When SrTaRu2Si2 (space group P4mm) is calculated with MACE-MPA-0 (machine-learned potential), the lowest zone-center optical phonon frequency (negative if imaginary) is 72.13 cm⁻¹.